Calculations on an In atom (bonded to 5 O and 1 H; to 5 O without the defect; 2.21 Å from the defect) at interstitial H (charge -1; as H on metal; nearest metals Zn at 1.7 Å, In at 2.2 Å, In at 2.2 Å, Ga at 2.9 Å and In at 3.3 Å) in low-density amorphous InGaZnO4 (4.75 g/cm³) with HSE06 on r²SCAN geometries (remark: such values missed their lab check, which had only other elements; a learned potential made the glass; usually not the lowest form at this charge; includes a lasting rearrangement of the glass) yield a quadrupole coupling constant C_Q of ¹¹⁵In of -238 MHz.